Calculated properties

Compound; Symmetry; System; Theory; Result
BeZn2Se2Te; No. 156; (11-20) surface, 6.0 Å film; DFT (PBEsol); electron affinity χ 3.95 eV
V3Cr2Ru; No. 123; (101) surface, 11.0 Å film; HSEsol; average DOS within approximately ±0.2 eV of the Fermi level 0.556 states/eV per atom
Nb2Al3; No. 12; (100) surface, 10.4 Å film; v2-sregTM; workfunction 4.16 eV
CaCuSb; No. 194; neutral Sb monovacancy, 24-atom cell; DFT (r2SCAN); average DOS within approximately ±0.4 eV of the Fermi level 0.170 states/eV per atom